{"formula": "intermetallic V2CrFe", "sg": "C2, No. 5", "xc": "MACE-MPA-0 (machine-learned potential)", "remark": "doubtful: the cell and its end members may not have kept one structure", "energy of mixing ΔE_mix (reference states: VCr and VFe, both in space group Imma) [meV atom⁻¹]": 19.21}
{"formula": "V4CrFe3", "sg": "C2", "xc": "MACE-MPA-0 (machine-learned potential)", "remark": "doubtful: the cell and its end members may not have kept one structure", "energy of mixing ΔE_mix (reference states: VCr and VFe, both in space group Imma) [meV atom⁻¹]": 12.11}